First-principles data

| formula | space group | system | functional | remark | result |
|---|---|---|---|---|---|
| the gas-phase protolysis SiHCl3 + CH3CH2OH → SiHCl2OCH2CH3 + HCl | - | - | transition-state theory with Eckart tunneling on ωB97M-V//ωB97X-D3(BJ) | this method missed its lab check on rates; part of the path wasn't followed, so the barrier may be higher | log10 of the rate constant in cm³ molecule⁻¹ s⁻¹ (100 °C, high-pressure limit) -21.2; log10 of the rate constant in cm³ molecule⁻¹ s⁻¹ (200 °C, high-pressure limit) -19.9; log10 of the rate constant in cm³ molecule⁻¹ s⁻¹ (300 °C, high-pressure limit) -19.1; log10 of the rate constant in cm³ molecule⁻¹ s⁻¹ (400 °C, high-pressure limit) -18.4 |
| wurtzite AlN | - | Al-site Mg next to Al-site Zr, charge -1, spin 1/2, about Cs symmetry, nucleus: N with 3 Al at 1.86 to 1.87 Å and 1 Zr at 2.25 Å, 2.25 Å from the atom with the most spin | PBEsol on HSE06 geometries | - | isotropic ¹⁴N hyperfine coupling a -3.06 MHz; axial ¹⁴N hyperfine coupling b (A∥ = a + 2b) 1.33 MHz; quadrupole coupling eQVzz/h of ¹⁴N 0.28 MHz; net spin on the atom (in its Voronoi cell) 0.052 electrons |
| partially F-substituted Si(100)-(2×1):Br (one Br per dimer atom, 0.8 Br nm⁻² exchanged for F) | - | surface area of 1.18 nm² per cell | r²SCAN+rVV10 | - | number of broken back bonds in the cell 0 |
| m-ZrO2 | - | Zr-site Ge next to Zr-site Y, charge 0, spin 1/2, about C1 symmetry, nucleus: O with 1 Ge at 1.87 Å, 1 Zr at 2.19 Å and 1 Y at 2.59 Å, 2.2 Å from the atom with the most spin | HSE | a lower, rearranged state exists | principal ¹⁷O hyperfine value (smallest in size) 17.1 MHz; principal ¹⁷O hyperfine value (middle in size) 18.4 MHz; principal ¹⁷O hyperfine value (largest in size) -196 MHz; core-polarization part of the isotropic ¹⁷O hyperfine coupling 61.6 MHz |
| CH3C(CH2)CH2* dissociating to CH2CCH2* + CH3* on Al/Cu-terminated η2 CuAl(001) in the b < c < a axis convention | - | - | r²SCAN+rVV10//rev-vdW-DF2 | the same calculation in rev-vdW-DF2 missed its lab check | activation barrier from the adsorbed reactant 2.01 eV |
| interstitially incorporated Bi in amorphous Ta2N | - | largest-void insertion with ionic relaxation, mean of the per-site values | r²SCAN | this method missed its lab check; a learned potential made the glass; an estimate, as the glass settled further at some sites; single hops understate the barrier to diffusion | solution energy at the easiest hop's saddle (against bulk Bi) 4.01 eV |
| ordered AlSb0.75As0.25 | No. 215 | Sb-site Si, ordered alloy | r²SCAN+rVV10 | - | Bader charge of the Si atom (defect charge 0) -2.14 e; Bader charge of the Si atom (defect charge -1) -2.33 e |
| Zn-Zr co-doped h-BN-like Al0.75Sc0.25N (8.33% Zn, 8.33% Zr of cation sites), constrained to be planar | - | σ = 0, single SQS configuration, Al28Sc12Zr4Zn4N48 | HSE06 on r²SCAN+rVV10 geometries | this method missed its lab check | computed band gap (counting any defect levels) 2.41 eV |
| compacted SiO2 glass | - | reaction Si-O + HCl → Si-Cl + H-O of one molecule with one Si-O bond, attack on the Si of an SiO4 unit at one 1.64 Å bond chosen for a low saddle point, leaving O shared by 2 Si with a bridging angle of 133° | rev-vdW-DF2 on r²SCAN+rVV10 geometries | barely checked against measurements; the glass is a bond-switching model; probably about 0.2 eV too low, to judge by coupled cluster on molecules; a higher saddle may lie on the way | transition-state energy (relative to the free gas and the empty glass) 0.74 eV; activation barrier (from the molecule's lowest state beside the bond) 0.61 eV |
| Nb2N | No. 162 | Nb-site Na | r²SCAN | not checked against measurements | solution energy (against bulk Na and bulk Nb) 2.50 eV |
| Al(CH3O) adsorbed on Al-terminated D023-ZrAl3(110) | - | - | optB88-vdW//rev-vdW-DF2 | the same calculation in rev-vdW-DF2 missed its lab check | formation energy (against Al(s), CH4(g), H2O(g) and H2(g)) -0.31 eV |
| C diffusion along the Σ13 (431)[-111] symmetric tilt grain boundary in bcc Mo | - | - | GGA-PBEsol | the same calculation in r2SCAN missed its lab check | activation energy including any defect formation (along [-111]) 0.71 eV; activation energy including any defect formation (along [2-57]) 1.85 eV; activation energy in the easiest direction minus the bulk's -0.63 eV; activation energy in the easiest direction minus the bulk's, plus the segregation energy -2.40 eV |
| amorphous In-Ga oxide (In:Ga = 1:2) | - | Ga atom (bonded to 5 O at 1.84 to 2.10 Å), defect-free, quenched sample 4 | HSE06 on r²SCAN geometries | such values missed their lab check; a learned potential made the glass | quadrupole coupling C_Q of ⁷¹Ga 17.5 MHz |
| an O vacancy in amorphous In-Ga-Zn oxide (In:Ga:Zn = 4:1:1) | - | 174-atom sample no. 5 | HISS + transition-state theory with r²SCAN prefactors | a learned potential made the glass; not checked against measurements; a lower path may be missing | activation energy of the defect's diffusivity (charge +2, 100 to 400 °C) 1.37 eV; log10 of the diffusivity's Arrhenius prefactor in cm²/s (charge +2, 100 to 400 °C) -2.4 |
| a-Ga-Zn-O (cation ratio Ga:Zn = 2:1) | - | Zn atom (bonded to 4 O at 1.85 to 2.09 Å), defect-free, melt-quenched sample 8 | HSE06 on r²SCAN geometries | such values missed their lab check; a learned potential made the glass | quadrupole coupling C_Q of ⁶⁷Zn -27.6 MHz |
| reaction Rh(EtCp)(chd)(g) + 14 H2O(g) → Rh(s) + C6H6(g) + 7 CO2(g) + 39/2 H2(g) | - | chd: 1,3-cyclohexadiene | CCSD(T) with measured sublimation enthalpies | - | reaction enthalpy at 298 K 6.02 eV |
| monoclinic HfO2 | P21/c | Ag on Hf's site, charge +1, atom: O with 1 Ag at 2.00 Å and 2 Hf at 2.09 to 2.12 Å, 2.0 Å from the defect | r²SCAN | - | Bader charge of O (ground state) -1.00 e |
| Mo3Al | Pm-3n | Ga migration by the vacancy mechanism, starting from Ga on Mo's site and a vacancy of Mo, whose lowest pair has Ga moved to Al's site | RPBE on r²SCAN geometries | not checked against measurements; the host rearranges differently round the pair and the lone vacancy | solute-vacancy binding energy (positive if they attract) 1.01 eV |
| SiO2/4H-SiC (polar faces) | - | Si atom (bonded to 1 H at 1.44 Å and 3 O at 1.61 to 1.64 Å; bonded to the added H; 2.6 Å into the amorphous SiO2 from the interface at the Si face (0001) of 4H-SiC) at an O vacancy with added 2 H (charge 0; 1.0 Å into the amorphous SiO2 from the interface at the Si face (0001) of 4H-SiC) in a stack | r²SCAN ΔSCF on HSE06 geometries | atoms' shifts narrowly missed their lab check; one small model of the interface; the frozen core made Si's shifts 12% too large in test molecules | core-level Si 2p binding-energy shift (relative to the same atom without the defect) -0.86 eV |
| amorphous Ta2O5 with a surface OH density of 4.7 nm⁻² | - | Zr atom (in C9H17N2Zr; bonded to 2 N and 5 C, and to O of the surface) of the adsorbed product of the step O-H* + ZrCp(NMe2)3 → O-Zr(C5H5)(NMe2)2* + HNMe2, adsorption density 0.79 nm⁻² | PBEsol ΔSCF on r²SCAN+rVV10 geometries | not checked against measurements; one small patch, and a learned potential made the glass; the surface is metastable, as it has a lower form; the product may have lower forms; less sure for a transition metal in a compound | core-level Zr 3d5/2 binding-energy shift (relative to Zr bonded to 3 N and 5 C in gaseous ZrCp(NMe2)3) 0.14 eV |
| an O vacancy near the interface of amorphous Y2O3 on amorphous SiO2 | - | 1.3 Å into the amorphous Y2O3 from interface 1, total charge 0, reaction: among the atoms of the O vacancy + H2, a step that breaks Y-O, Y-H, Y-O and Y-H and forms Y-H, Y-O, Y-H and Y-H | HSE06 + transition-state theory with a kT/h prefactor | one path at one site in one model; a more direct path may be much lower; an end point may not be fully relaxed; more than one step, with one saddle converged; not checked against measurements | log10 of the zero-point-corrected forward rate per second (at 125 °C) -4.9; log10 of the zero-point-corrected forward rate per second (at 400 °C) 2.6 |
| CaF2(111) | - | reaction Ca* + 2 F* + HNMe2(g) → Ca vacancy + CaF(NMe2)(g) + HF(g) at a top Ca atom (originally bonded to 7 F), 1.52 nm² cell | RPBE//r²SCAN+rVV10 | r2SCAN+rVV10 missed its lab check on which materials etch | overall reaction energy per atom removed 6.41 eV |
| zircon-type HfSiO4 | - | O-site F next to Si-site P, charge +1, spin 1/2, about Cs symmetry, nucleus: P with 3 O at 1.54 Å, part of the defect and with the most spin | HSE | this charge is never the stable one; the isotropic part lacks core polarization | isotropic ³¹P hyperfine coupling a 2443 MHz; axial ³¹P hyperfine coupling b (A∥ = a + 2b) 174 MHz |
| InGaZnO4 | P2/m | W on In's site next to a vacancy of In, Ga and Zn ordered in rows, charge +1, spin 1/2, on the In site with 6 O at a mean 2.19 Å and the In site with 6 O at a mean 2.19 Å, about C1 symmetry, nucleus: In with 6 O at 2.07 to 2.47 Å, 4.05 Å from the atom with the most spin | HSE | the isotropic part lacks core polarization | principal ¹¹⁵In hyperfine value (smallest in size) -3.59 MHz; principal ¹¹⁵In hyperfine value (middle in size) -4.20 MHz; principal ¹¹⁵In hyperfine value (largest in size) -4.31 MHz |
| transition state for conversion of Rh(CH2CHCH2)3 and CH3CH2OH into Rh(CH2CHCH2)2(CH3CH2O) and CH3CHCH2 by homogeneous vapor-phase protonolysis | - | on the singlet surface | ωB97X-D3(BJ) | - | H-C distance (forming bond) 1.34 Å; H-C Mayer bond order (forming bond) 0.58 |
| a-Si:H (10% H, H12Si108 cell) | - | reaction Si-Si + H2S → Si-SH + H-Si of one molecule with one Si-Si bond, at one 2.45 Å bond picked for a low product, with the attacked Si bonded to 1 H and 3 Si, and the leaving Si to 4 Si at angles of 109°, 119° and 122° to the bond | r²SCAN+rVV10 | a learned potential made the glass; other bonds change too; some cells of the glass have a lower form | zero-point correction to the transition-state energy (relative to the free gas and the empty glass) -0.05 eV |
| Ni2Si | Pnma | Ru on Si's site, rich limits set by the pure elements or spontaneous vacancies, ignoring other compounds | r²SCAN | not checked against measurements | solution energy (Ni-rich, Ru from bulk Ru) 1.43 eV; solution energy (Si-rich, Ru from bulk Ru) 3.01 eV |
| TiN | No. 225 | randomly placed Mo atoms on Ti sites, defect-to-lattice-site ratio 12.0:100, corresponding to 24% of the titanium positions | r²SCAN on PBEsol geometries | - | density of states at the Fermi level 0.34 states/(eV atom) |
| antiparallel bilayer of boron phosphide on MoS2 sliding from AbA Ba to AbA Cb stacking | - | bottom-up stacking notation, uppercase anions, strained into a commensurate 1×1 cell | rev-vdW-DF2 | not checked against measurements; this method probably binds layers somewhat too strongly | interlayer binding energy (in AbA Cb stacking) 22.98 meV/Å²; sliding barrier (out of AbA Cb stacking) 28.87 meV per unit cell; sliding barrier per area (out of AbA Cb stacking) 3.281 meV/Å²; sliding barrier (out of AbA Ba stacking) 0.32 meV per unit cell |
| clean InSb (110) facet | - | reaction PH3(g) → PH2* + H* (dissociative adsorption; PH2 goes to the In atom and H to the Sb atom) at two bonded surface atoms (bare In and bare Sb), A = 1.80 nm² per surface cell | HSE06-D3(BJ)//r²SCAN+rVV10 | not checked against measurements | adsorption energy before reaction (negative if bound) -0.80 eV; reaction energy (from the separated reactants to the product) -0.37 eV |
| ordered In0.25Al0.75P | No. 215 | In-site Pb, ordered alloy | r²SCAN | this charge state isn't settled | distance from the Pb atom to its nearest neighbour, P (charge 0) 2.67 Å; displacement of the Pb atom from the lattice site (charge 0) 0.01 Å |
| F_i point defect near the interface of a-HfO2 on a-InGaZnO4 | - | 5.0 Å into the amorphous InGaZnO4 from interface 2, bonded to 1 In + 1 Zn at charge -1, Fermi level at the VBM of amorphous InGaZnO4, against F2 molecules | HISS | one site in one model; not checked against measurements | formation energy (charge -1) 0.26 eV |